PBE gives ordered PbZr$_{0.5}$Ti$_{0.5}$O$_3$ [Fm-3m] a hole effective mass (harmonic mean over directions) of 0.452 m₀.